Formula & Symmetry & Case & Theory & Remark & Result \\
\hline
B1 MgO & - & scandium-hydrogen pair (Sc_Mg–H_i), in its lowest form at each charge & r2SCAN & the pair may not be bound; not checked against measurements & relaxation volume (charge +2, Fermi level at the valence band top) 11.2 Å³; relaxation volume (charge +2, Fermi level at the conduction band bottom) 30.8 Å³; slope of the formation energy with tensile biaxial strain in the (001) plane (charge +2, Fermi level at the valence band top) -162 meV/%; slope of the formation energy with tensile strain under uniaxial stress along [110] (charge +2, Fermi level at the valence band top, minimum over orientations) -96 meV/%; slope of the formation energy with tensile strain under uniaxial stress along [110] (charge +2, Fermi level at the valence band top, maximum over orientations) -58 meV/% \\
W & Pm-3n & migration of the boron interstitial, at the highest saddle for diffusion in three dimensions, B next to 5 W & r2SCAN & rough, from a coarse k-mesh & relaxation volume 9.1 Å³ \\
cubic In2O3 & - & magnesium-zinc pair (Mg_In–Zn_In), in its lowest form at each charge & DD-r2SCAN & not checked against measurements & relaxation volume (charge 0) -7.3 Å³; slope of the formation energy with tensile biaxial strain in the (001) plane (charge 0, minimum over orientations) 42 meV/%; slope of the formation energy with tensile biaxial strain in the (001) plane (charge 0, maximum over orientations) 165 meV/%; slope of the formation energy with tensile strain under uniaxial stress along [110] (charge 0, minimum over orientations) 8 meV/%; slope of the formation energy with tensile strain under uniaxial stress along [110] (charge 0, maximum over orientations) 89 meV/% \\
cubic GaP & - & selenium-on-phosphorus substitution, in its lowest form at each charge & DD-r2SCAN & not checked against measurements & relaxation volume (charge +1, Fermi level at the valence band top) 7.4 Å³; relaxation volume (charge +1, Fermi level at the conduction band bottom) 4.6 Å³; slope of the formation energy with tensile biaxial strain in the (001) plane (charge +1, Fermi level at the valence band top) -48 meV/%; slope of the formation energy with tensile strain under uniaxial stress along [110] (charge +1, Fermi level at the valence band top) -24 meV/% \\
alpha-quartz SiO2 & - & gallium-tin pair (Ga_Si–Sn_Si), in its lowest form at each charge & r2SCAN & not checked against measurements & relaxation volume (charge 0) 17.2 Å³ \\
corundum (Al2O3) & - & carbon-nitrogen pair (C_O–N_O), in its lowest form at each charge & HSE06 & not checked against measurements & relaxation volume (charge -1, Fermi level at the valence band top) 7.6 Å³; relaxation volume (charge -1, Fermi level at the conduction band bottom) -0.6 Å³; slope of the formation energy with tensile biaxial strain in the (001) plane (charge -1, Fermi level at the valence band top) -352 meV/%; slope of the formation energy with tensile strain under uniaxial stress along [100] (charge -1, Fermi level at the valence band top, minimum over orientations) -159 meV/%; slope of the formation energy with tensile strain under uniaxial stress along [100] (charge -1, Fermi level at the valence band top, maximum over orientations) -77 meV/% \\
beta-Si3N4 & P6_3/m & carbon-germanium pair (C_Si–Ge_Si), in its lowest form at each charge & HSE06 & not checked against measurements & relaxation volume (charge -2, Fermi level at the valence band top) 2.5 Å³; relaxation volume (charge -2, Fermi level at the conduction band bottom) -2.0 Å³; slope of the formation energy with tensile biaxial strain in the (001) plane (charge -2, Fermi level at the valence band top) 31 meV/%; slope of the formation energy with tensile strain under uniaxial stress along [100] (charge -2, Fermi level at the valence band top, minimum over orientations) -8 meV/%; slope of the formation energy with tensile strain under uniaxial stress along [100] (charge -2, Fermi level at the valence band top, maximum over orientations) 41 meV/% \\
zircon (ZrSiO4) & - & fluorine-nitrogen pair (F_O–N_O), in its lowest form at each charge & DD-r2SCAN & not checked against measurements & relaxation volume (charge 0) 3.1 Å³; slope of the formation energy with tensile biaxial strain in the (001) plane (charge 0) -52 meV/%; slope of the formation energy with tensile strain under uniaxial stress along [100] (charge 0, minimum over orientations) -50 meV/%; slope of the formation energy with tensile strain under uniaxial stress along [100] (charge 0, maximum over orientations) 0 meV/% \\
baddeleyite (ZrO2) & - & scandium-scandium pair (Sc_Zr–Sc_Zr), in its lowest form at each charge & HSE06 & the pair may not be bound; not checked against measurements & relaxation volume (charge -2, Fermi level at the valence band top) 0.0 Å³; relaxation volume (charge -2, Fermi level at the conduction band bottom) 1.1 Å³; slope of the formation energy with tensile biaxial strain in the (001) plane (charge -2, Fermi level at the valence band top) -82 meV/%; slope of the formation energy with tensile strain under uniaxial stress along [100] (charge -2, Fermi level at the valence band top) -74 meV/% \\
cubic ZnSe & - & zinc vacancy, in its lowest form at each charge & HSE06 & not checked against measurements & relaxation volume (charge 0) 1.4 Å³; slope of the formation energy with tensile biaxial strain in the (001) plane (charge 0, minimum over orientations) -38 meV/%; slope of the formation energy with tensile biaxial strain in the (001) plane (charge 0, maximum over orientations) 62 meV/%; slope of the formation energy with tensile strain under uniaxial stress along [110] (charge 0, minimum over orientations) -19 meV/%; slope of the formation energy with tensile strain under uniaxial stress along [110] (charge 0, maximum over orientations) 55 meV/% \\
Pt & Fm-3m & migration of the phosphorus interstitial, at the highest saddle for diffusion in three dimensions, P next to 7 Pt & r2SCAN & run without spin, though r2SCAN would give the crystal moments; rough, from a coarse k-mesh & relaxation volume 22.7 Å³ \\
zinc-blende InP & F-43m & N on P's site next to a vacancy of P, in the lowest form on its migration path & HSE06 & a rival form or path lies close; the same calculation in r2SCAN missed its lab check & relaxation volume (charge -1, Fermi level at the valence band top) -48.0 Å³; relaxation volume (charge -1, Fermi level at the conduction band bottom) -62.1 Å³ \\
wurtzite AlN & P6_3mc & yttrium-zinc pair (Y_Al–Zn_Al), in its lowest form at each charge & r2SCAN & not checked against measurements & relaxation volume (charge 0) 15.3 Å³; slope of the formation energy with tensile biaxial strain in the (001) plane (charge 0) -397 meV/%; slope of the formation energy with tensile strain under uniaxial stress along [100] (charge 0, minimum over orientations) -143 meV/%; slope of the formation energy with tensile strain under uniaxial stress along [100] (charge 0, maximum over orientations) -139 meV/% \\
rhombohedral LaAlO3 & R-3c & nickel-on-aluminum substitution, in its lowest form at each charge & HSE06 & rough, as the host's stress is far from linear; not checked against measurements & relaxation volume (charge 0) 2.2 Å³ \\
diamond-cubic Ge & - & carbon-gallium pair (C_Ge–Ga_Ge), in its lowest form at each charge & r2SCAN & - & relaxation volume (charge -1, Fermi level at the valence band top) -27.0 Å³; relaxation volume (charge -1, Fermi level at the conduction band bottom) -34.5 Å³; slope of the formation energy with tensile biaxial strain in the (001) plane (charge -1, Fermi level at the valence band top) 158 meV/%; slope of the formation energy with tensile strain under uniaxial stress along [110] (charge -1, Fermi level at the valence band top, minimum over orientations) 76 meV/%; slope of the formation energy with tensile strain under uniaxial stress along [110] (charge -1, Fermi level at the valence band top, maximum over orientations) 78 meV/% \\
wurtzite GaN & P6_3mc & beryllium-sulfur pair (Be_Ga–S_N), in its lowest form at each charge & r2SCAN & not checked against measurements & relaxation volume (charge 0) 4.5 Å³; slope of the formation energy with tensile biaxial strain in the (001) plane (charge 0) -88 meV/%; slope of the formation energy with tensile strain under uniaxial stress along [100] (charge 0, minimum over orientations) -39 meV/%; slope of the formation energy with tensile strain under uniaxial stress along [100] (charge 0, maximum over orientations) -11 meV/% \\